Simulation summary

With r2SCAN+U, we obtain for triclinic iron molybdenum oxide (FeMo2O7) (P-1) a ΔHf of -1.8 eV atom⁻¹.